Simulation summary

AlSnS2 (R-3m), (11-20) surface, 3.5 Å film by BLYP -> work function 4.70 eV
zirconium rhodium germanide (ZrRhGe) (Pnma), (010)-oriented surface, 8.0 Å thick film by vdW-DF2 -> work function 4.14 eV
IrSiTe(001) surface (P2_1/c), 8.7 Å thick film by DFT-r2SCAN -> work function 4.76 eV
V3C (Pnma), (010) surface, 9.8 Å film by DFT-r2SCAN -> work function 4.03 eV
Au4Zn (R-3m), (10-11) surface, 7.5 Å film by DFT-r2SCAN -> work function 4.77 eV
Sc5SiSe4(100) surface (I4/m), 17.1 Å thick film by HSEsol -> work function 2.93 eV
V5Ga3 (I-4m2), (100) surface, 7.3 Å film by DFT-r2SCAN -> work function 4.44 eV
FeCoNi3 (Cmcm), (001) surface, 13.9 Å film by DFT-PBEsol -> work function 4.83 eV
intermetallic MgScZr2, thin (110)-oriented layer, thickness ≈ 9 Å, Cd substituted for the outermost Mg by DFT-PBEsol -> work function 3.57 eV
intermetallic Y2CoZn(110) surface (Fm-3m), 4.8 Å thick film by DFT-PBEsol -> work function 2.97 eV
barium tin nitride (Ba3SnN) (P6_3/mmc), (11-20)-oriented surface, 7.6 Å thick film by rev-vdW-DF2 -> work function 2.33 eV
Pd4AuCu (P4/mmm), (101) surface, 10.7 Å film by WC -> work function 4.96 eV
La5Ga2 (Ibam), (010) surface, 15.0 Å film by HSE12s -> work function 2.58 eV
barium copper silicide (BaCuSi) (P4/nmm), (100)-oriented surface, 6.2 Å thick film by DFT-HSE06 (remark: doubtful) -> work function 2.20 eV
intermetallic Zr4RhGa(100) surface (I422), 13.3 Å thick film by DFT (LDA) -> work function 3.13 eV
Ag5Se2S(100) surface (Imm2), 6.6 Å thick film by DFT-r2SCAN (remark: doubtful: the cells may differ in a second way, such as a distortion that only some of them made, so their differences needn't come from the stated change) -> work function 5.61 eV